DFT results

(101̄0)-oriented WZ indium phosphide surface, 10.8 Å thick layer by vdW-DF-cx → EA 4.25 eV [expt.: InP (F-43m): electron affinity = 4.35 eV]
Bi₃SbTe₆, neutral Va_{Te} (site 4 of 6) in a sheet, simulation box of 20 atoms by rSCAN → EA 4.49 eV
(100)-oriented monoclinic ordered Sn₀.₂₅Si₀.₇₅ surface (space group C2/m), H-terminated 9.9 Å slab by HSE06@PBE → EA 3.44 eV
SnGeBi4Te8 (space group C2/m), sheet, 2 layers by HSE06@PBE → EA 4.12 eV